DFT results

AlVMoO₆ (P4₂nm, tetragonal) was studied in r²SCAN+U and HSE06, where its static εr equals 54.8.

potassium bismuth tungstate (KBiW₂O₈) (C2/c, monoclinic) was studied in r2SCAN, where its static εr equals 31.6.

Cs3MnO3 (P-1) was studied in PBEsol+U, where its static εr equals 11.1.

Within r2SCAN, CdZn₄Se₅ (P3m1, trigonal) is found to have a static εr of 9.5.

Within r²SCAN+U and HSE06, Ca3Mn2O6 (I4/mmm) is found to have a static εr of 36.1.

BaDy₂PdO₅ (P4/mbm, tetragonal) was studied in r2SCAN, where its static εr equals 22.7.

SnV₂O₆ (P3̄1m, trigonal) was studied in r²SCAN+U and HSE06, where its static εr equals 24.9.

Within r2SCAN, ErAl3(BO3)4 (R32) is found to have a static εr of 10.0.